Calculated properties

Ba2In2Bi2P in C2/m, Sb on the Bi site, on 1 of 8 sublattice sites; HSE06; density of states within about 0.4 eV of the Fermi energy: 0.259 states/eV per atom